First-principles data

the reaction Pt(acac)2* → Pt(CH3C(O)CHC(CH2)O)(acac)* + H* on Pt(111), acac: acetylacetonate / harmonic transition-state theory on RPBE//rev-vdW-DF2 / log10 of the reverse rate constant in s⁻¹ at 300 °C, per site at unit coverages 4.3 / log10 of the reactive sticking coefficient at 300 °C -22.8
reaction Rh(EtCp)(CO)2* + O* → Rh(CO)2* + cyclo[C(CH2CH3)(O)CHCHCHCH]* on Rh(111) / harmonic transition-state theory on optB88-vdW//rev-vdW-DF2 (remark: the same calculation in rev-vdW-DF2 missed its lab check on barriers; a ligand is bound by another atom than usual; the saddle is only one stage's, and another may be higher; DFT didn't follow the whole path) / log10 of the reverse rate constant in s⁻¹ at 300 °C, per site at unit coverages 0.5
reaction Ru(tmm)(CO)3* + O* → Ru(CO)3* + CH2C(CH2)CH2O* on Ru(0001), tmm: trimethylenemethane / harmonic transition-state theory on RPBE//rev-vdW-DF2 (remark: a ligand is bound by another atom than usual; DFT didn't follow the whole path) / log10 of the reverse rate constant in s⁻¹ at 300 °C, per site at unit coverages -1.6
reaction H₂* → 2 H* on Al/Ni-terminated NiAl(110) precovered with 14.9 H per nm², 0.94 nm² cell / harmonic transition-state theory on rev-vdW-DF2 (remark: this method missed its lab check on clean surfaces' barriers; the layer rearranges into a higher form than its reference, and a lower one may exist; DFT didn't follow the whole path) / log10 of the reverse rate constant in s⁻¹ at 300 °C, per site at unit coverages 8.7